Calculated properties

hybrid DFT (HSE06) predicts that the Nb_Mo+P_S complex, two substituents on neighbouring sites, in isolated free-standing monolayer 2H-MoS$_{2}$ (remark: not checked against measurements) has a pairing energy (isolated defects minus complex) for neutral pair from neutral constituents of -0.04 eV.